Computed values

Q: What does DFT-PBEsol give for a (10-10) slab of copper antimonide CuSb [P6₃/mmc]?
A: The E_vac − EF is 4.43 eV.

Q: What does r2SCAN+rVV10 give for the (20-21) surface of Li2Rh3Sn [P-3m1]?
A: The E_vac − EF is 4.00 eV.

Q: What does r2SCAN+rVV10 give for the (001) surface of ZnNb5S12 [P2/c]?
A: The E_vac − EF is 6.17 eV.

Q: What does DFT-r2SCAN give for a (0001) slab of tantalum copper carbide Ta₃Cu₂C₂ [R-3m]?
A: The E_vac − EF is 3.92 eV.

Q: What does DFT-r2SCAN give for the (0001) surface of Zr5Tl4C4 [P-3m1]?
A: The E_vac − EF is 3.75 eV.

Q: What does DFT-r2SCAN give for a (111) slab of Fe-Pd-Pt-Al compound Fe₂Pd₂PtAl [P2/m]?
A: The E_vac − EF is 4.75 eV.

Q: What does DFT-r2SCAN give for a (118) slab of TiAl₃ (titanium trialuminide) [I4/mmm]?
A: The E_vac − EF is 4.28 eV.

Task: estimate the DFT-r2SCAN result for a (111) slab of palladium silicide Pd₁₃Si₂ [P-1].
Answer: E_vac − EF 4.81 eV

Task: estimate the DFT-r2SCAN result for the (001) surface of MgFeIr [P4/nmm].
Answer: E_vac − EF 3.10 eV

Task: estimate the DFT-PBEsol result for a (310) slab of sodium tungsten oxide NaWO₃ [Pm-3m].
Answer: E_vac − EF 3.92 eV

Task: estimate the r2SCAN+rVV10 result for the (01-12) surface of KHf2As3 [P-3m1].
Answer: E_vac − EF 4.01 eV

Q: What does r2SCAN+rVV10 give for a (10-12) slab of barium beryllium silicide BaBeSi [P6₃/mmc]?
A: The E_vac − EF is 2.78 eV.